Computed values

HSE06 run on SrFeRhAs2 [I-4m2], (100) surface, 6.0 Å film (remark: doubtful: it includes the strain energy of another functional's geometry) finished: surface energy σ = 0.40 J m⁻²